We ran DD-PBE0 on HSE06 geometries on a complex of an aluminum-site vacancy and hydrogen in an interstitial position (V_Al–Hᵢ) in alpha-Al₂O₃ (R-3c) (charge -1, spin 1/2, about C1 symmetry, nucleus: Al with 6 O at 1.82 to 1.98 Å, 1.93 Å from the atom with the most spin) (remark: the isotropic part lacks core polarization) and found that its isotropic hyperfine parameter a for ²⁷Al is -24.0 MHz and its b(²⁷Al) = (A∥ − A_iso)/2 is 1.21 MHz.
When a complex of carbon substituting for nitrogen and a nitrogen-site vacancy (C_N–V_N) in aluminum nitride AlN (charge +3, spin 1/2, about Cs symmetry, nucleus: Al with 2 N at 1.80 Å and 1 C at 1.89 Å, 1.89 Å from the atom with the most spin) is calculated with hybrid DFT (HSE06) (remark: the isotropic part lacks core polarization), the isotropic hyperfine parameter a for ²⁷Al is -42.3 MHz and the b(²⁷Al) = (A∥ − A_iso)/2 is -1.37 MHz.